orthorhombic beryllium zinc sulfide (BeZnS2) (space group Pmn2_1), (010) slab, 7.2 Å film | HSE06 | theoretical band gap 4.15 eV
monoclinic tantalum tungsten molybdenum selenide (TaWMoSe6) (space group Cm), atomically thin sheet, 1 layer | HSE06+D3(BJ) | theoretical band gap 0.00 eV
cubic Y-Ru-Co compound Y2RuCo (110) (space group Fm-3m), 7.1 Å film | HSE06 | theoretical band gap 0.00 eV
Mg3HgO2S2 (space group C2) | HSE06 | theoretical band gap 2.31 eV
SrH2PbO2Br2 (space group Cm), (010) surface, 4.0 Å film | r2SCAN | theoretical band gap 3.78 eV
PuBr3-type NdBr3, atomically thin sheet, 2 layers | HSE03 | theoretical band gap 2.43 eV
tetragonal ordered Rb2S0.5Se0.5 (101) (space group P4/mmm), 4.5 Å film | r2SCAN | theoretical band gap 2.11 eV
tetragonal Mg-Ag-Cu compound MgAg2Cu (space group I-4m2) | HSE06 | theoretical band gap 0.00 eV
tetragonal barium hafnium selenide (Ba2HfSe4) (space group I4/mmm) | HISS | theoretical band gap 1.47 eV
rock-salt YSb (001) (space group Fm-3m), 15.3 Å film | r2SCAN+rVV10 | theoretical band gap 0.00 eV
orthorhombic Pr2Ni2ON3 (space group Fmmm) | PBEsol | theoretical band gap 0.00 eV
barium lanthanum oxide (Ba2LaO3), (001)-oriented slab, about 12 Å thick (on the ordered crystal's own axes), with Ca for the outermost Ba | r2SCAN | theoretical band gap 0.00 eV